| Formula | Space group | System | Method | Remark | Result | experimental value |
|---|---|---|---|---|---|---|
| rutile CuF₂ | P4₂/mnm | +2.4% (001) biaxial strain | PBEsol | - | out-of-plane strain normal to (001) -2.431 % | - |
| Ga₃GdO₆ | Cm | - | rSCAN | - | conduction-band effective mass 0.29 m_0 | - |
| Y2Co8GaAl | Cmmm | - | r2SCAN | - | magnetic moment 0.99 μB/atom | - |
| KLaO₆Sn₂ | P4/mmm | - | PBEsol+U | - | lowest optical phonon frequency at Γ (imaginary shown as negative) 39.53 cm⁻¹ | - |
| GeMgO₃ | R32 | - | SevenNet-0+D3(BJ) (machine-learned potential) | - | Voigt–Reuss–Hill shear modulus 90.66 GPa; isotropic Young's modulus in the Voigt–Reuss–Hill (VRH) scheme 231.5 GPa; elastic tensor component C11 301.6 GPa; elastic tensor component C12 133.5 GPa; elastic tensor component C13 96.04 GPa; elastic tensor component C33 302.9 GPa | - |
| SnGeSi6 | R3m | +1.2% biaxial strain in the (0001) plane | PBE | - | lowest optical phonon frequency at Γ (imaginary shown as negative) 89.90 cm⁻¹ | - |
| GeWO5 | I4mm | - | PBE | - | average volume per atom 16.6 Å³/atom | - |
| Co₄N | Pm3̄m | lattice parameters set to Mn₄N values | r2SCAN | - | magnetic moment 1.35 μB/atom | - |
| TaRuC2 | P4/mmm | - | PBE | without LO-TO splitting | top zone-centre optical mode 552 cm⁻¹ | - |
| Mo₂ReS₈W | P3m1 | - | PBE+D3(BJ) | - | lattice parameter a 3.149 angstrom; cell parameter along the c axis 24.01 angstrom; ρ_calc 6.592 g/cm3; average nearest-neighbor distance ⟨d_NN⟩ 2.400 angstrom | - |
| Ba₂S₃ | I4₁md | uniaxially strained by +3% along [001] | PBEsol | - | lattice parameter a 5.815 angstrom; cell parameter along the c axis 16.39 angstrom; ρ_calc 4.444 g/cm3; average nearest-neighbor distance ⟨d_NN⟩ 2.654 angstrom; min. S–1NN distance 2.103 angstrom; longest S bond length in the first coordination shell 3.300 angstrom | unstrained Ba2S3 (I41md): a = 6.112, c = 15.95 Å (single crystal, X-ray diffraction), density 4.13 g/cm³ (single crystal, X-ray density, X-ray diffraction) |
| monoclinic Cu₂S₃Sn | - | -3% (001) biaxial strain | PW91 | - | strain-induced change in total energy 14.75 meV atom⁻¹; average of the two in-plane principal stresses (tension taken as positive) -3.833 GPa | - |
| O₈Sn₃Zn₂ | C2/m | 4.5 GPa | PBE0@PBE | - | theoretical band gap 4.13 eV | - |
| NbSSe | - | nanosheet, biaxial in-plane strain ε = +3% | r2SCAN | doubtful | work function Φ 5.85 eV | - |
| MoO₆W | Amm2 | - | rev-vdW-DF2 | - | average volume per atom 12.7 Å³/atom | - |
| B2 MgAg | Pm-3m | - | PET-OMat-S (machine-learned potential) | - | bulk modulus K 62 GPa | bulk modulus 67.6 GPa (beta', single crystal, 150 K, from single-crystal elastic constants) |
| GeO₈Si₃ | C2 | shear strain of +3.38% between the [010] and [001] directions | PBE0@PBE | - | theoretical band gap 7.49 eV | - |
| CoFe₃Ni₂ | P3m1 | - | PBEsol | - | ρ_calc 8.753 g/cm3; average nearest-neighbor distance ⟨d_NN⟩ 2.394 angstrom; lattice parameter a 3.942 angstrom; cell parameter along the c axis 4.846 angstrom; average nearest-neighbor distance at the 14-coordinate Fe site 2.581 angstrom | - |
| Cd₃SeTe₂ | P6₃mc | - | LDA | - | E_f -0.29 eV/atom | - |
| Al₄MoTi | Amm2 | -1% (010) biaxial strain | RPBE | - | near-Fermi-level density of states (DOS, window half-width ≈ 0.2 eV) 0.660 states/eV per atom | - |
| Ge₂SeTe | R3̄m | - | PBE | - | theoretical minimum vertical band gap 0.154 eV | - |
| Al₃As₂Sb | P3m1 | -1% (0001) biaxial strain | r2SCAN | - | theoretical minimum vertical band gap 0.892 eV | - |
| 4H-SiC | P63mc | started as P63mc (form 2) | PBEsol | - | theoretical minimum vertical band gap 3.234 eV | SiC (cubic, F-43m): smallest direct gap 6.0 eV (300 K) |
| Ti2AuCuSi4 | P-4m2 | at 15 GPa | MACE-MPA-0 (machine-learned potential) | - | average volume per atom 13.3 Å³/atom | - |